crystal  symmetry  case  method  remark  result
Ag<sub>2</sub>Zn(CO<sub>3</sub>)<sub>2</sub>  R-3, No. 148  N incorporated on the O sublattice (NO)  r2SCAN, against HSE06's band edges  -  donor level below the CBM 2.32 eV; min(E<sub>T</sub> − E<sub>V</sub>, E<sub>C</sub> − E<sub>T</sub>) for the deepest defect level 0.97 eV; dopant acceptor ionization energy E<sub>A</sub> − E<sub>V</sub> 2.16 eV
Hf6Ni8Be15  Fm-3m  (111) surface, no spin  PBEsol  -  surface energy per unit area 2.5 J/m^2
U<sub>5</sub>O<sub>4</sub>S<sub>5</sub>  I4/mmm, No. 139  -  r2SCAN  the magnetic order is undecided  magnetic moment 0.8 μ_B/atom
zircon-type NdVO<sub>4</sub>  -  -  r2SCAN  4f moments left out  magnetic moment 0.0 μ_B/atom
AgTe<sub>2</sub>  Pa-3, No. 205  -  r2SCAN+rVV10  -  formation energy 0.0 eV atom⁻¹
Hf<sub>2</sub>Zr<sub>8</sub>ZnSb<sub>5</sub>  I422, No. 97  -  PBEsol  -  crystallographic density D<sub>x</sub> 8.74 g/cm³; energy relative to competing phases 4 meV atom⁻¹; Fermi-level density of states 0.65 per eV per atom
(001) Mn<sub>4</sub>N<sub>3</sub> surface  P4/mmm, No. 123  slab: large  r2SCAN  -  r2SCAN-calculated hydrogen adsorption energy ΔE_H -0.31 eV; r2SCAN-calculated nitrogen adsorption energy ΔE_N 1.32 eV; difference in adsorption energies (H minus N) at the r²SCAN level -1.63 eV
Bi7Ta3O18  C2/m  Mo on Ta's site  r2SCAN, against HSE06's band edges  -  donor level below the CBM 1.52 eV; acceptor ionisation energy (E<sub>A</sub> − E<sub>V</sub>) 2.69 eV; min(E<sub>T</sub> − E<sub>V</sub>, E<sub>C</sub> − E<sub>T</sub>) for the deepest defect level 1.52 eV
Ba8W7N24Te  P1  -  HSE06  -  formation energy -0.5 eV atom⁻¹
(010) V<sub>5</sub>C<sub>2</sub> surface  C2/m, No. 12  -  r2SCAN  -  work function Φ 3.6 eV
CaHfN2  R-3m  -  HSE06  -  HSE06 Fermi surface complexity factor for electrons 4.4; smallest principal electron effective mass (HSE06) 0.31 m_e; HSE06 conduction-band effective mass in the heavy-mass direction 0.32 m_e; assured HSE06 conduction-band complexity factor 4.4; assured HSE06 electron DOS effective mass 0.83 m_e; HSE06 minimum same-k energy spacing from the lowest conduction band to the next near the conduction band minimum (up to 5 eV) 4.95 eV
Al<sub>3</sub>SeS<sub>3</sub>  I-43m, No. 217  -  r2SCAN  -  cell volume per atom 18 Å³/atom
ScPd<sub>15</sub>Cu<sub>4</sub>  P4/mmm, No. 123  -  r2SCAN  -  G-modulus 52 GPa; Young's modulus (Y) 141 GPa
CdBe<sub>4</sub>Te<sub>5</sub>  I-4, No. 82  -  HSE06+D3  -  cell volume per atom 23 Å³/atom
CaScGaO4  R3m  (10-14) surface  r2SCAN  may be polar  surface energy per unit area 0.9 J/m^2
V2Cu3Sb4  P63/mmc  -  r2SCAN  -  magnetic moment 0.0 μ_B/atom
Rh<sub>2</sub>Sn<sub>3</sub>  P6<sub>3</sub>/mmc, No. 194  -  r2SCAN  -  formation energy -0.4 eV atom⁻¹
Rh2CdGe  Fm-3m  -  r2SCAN  -  crystallographic density D<sub>x</sub> 10.82 g/cm³; energy relative to competing phases 141 meV atom⁻¹; atomisation energy per atom 4.22 eV atom⁻¹; Fermi-level density of states 0.61 per eV per atom
AlSiCN  P3m1, No. 156  Na interstitial (Na<sub>i</sub>)  a hydrogen-like model (on r2SCAN's band mass)  a hydrogen-like estimate  donor level below the CBM 0.07 eV; min(E<sub>T</sub> − E<sub>V</sub>, E<sub>C</sub> − E<sub>T</sub>) for the deepest defect level 0.07 eV
MgCdSn<sub>2</sub>As<sub>4</sub>  I-4, No. 82  temperature: 300, carriers: holes, doping: 19  r2SCAN  -  second-best-axis μ<sub>p</sub> at 300 K computed with AMSET 144 cm2/V·s; ratio of POP to total scattering rate for holes in the pristine crystal at T = 300 K 92 %; hole POP scattering rate at 300 K (undoped crystal) 20.3 per ps; hole mobility at p = 10¹⁹ cm⁻³ and 300 K (AMSET) 118 cm2/V·s; σ (p = 10¹⁹ cm⁻³, 300 K, AMSET) 188 S/cm; p-type PF_max (AMSET, best axis, 300 K) 25.1 μW/(cm K²)
(02-21) Sr<sub>2</sub>Rh<sub>3</sub>Cu surface  R-3m, No. 166  -  r2SCAN  -  work function Φ 3.0 eV
Ac<sub>6</sub>NpO<sub>12</sub>  R-3, No. 148  -  r2SCAN  -  cell volume per atom 18 Å³/atom
Zr<sub>3</sub>GeO<sub>8</sub>  I-42m, No. 121  -  r2SCAN  -  r2SCAN high-frequency relative permittivity 4.79
Sr2ScNbO6  P21/c  (010) surface  r2SCAN  -  surface energy per unit area 1.3 J/m^2